LiAgNb$_{2}$O$_{6}$ [R3] ((0001)-plane biaxial strain: +1.2%) was studied in GGA-PBE, where its out-of-plane strain ε$_{⊥}$ for the (0001) orientation equals -1.283 %.
Within GGA-PBEsol, a two-dimensional (2D) nanosheet of CrBi$_{2}$S$_{2}$Te$_{2}$ (biaxial in-plane strain ε = +4.5%) (remark: doubtful) is found to have a work function Φ of 4.40 eV.
Within SevenNet-0 (machine-learned potential), cobalt triantimonide skutterudite is found to have a bulk modulus K of 82 GPa. Measurements on CoSb3 (Im-3) find a bulk modulus of 93 GPa (skutterudite).
K2TaNbO6 [P4mm] was studied in PBE0@PBE, where its calculated energy band gap equals 4.15 eV. When KTa0.5Nb0.5O3 (alloy) is measured, the band gap is 3.6 eV.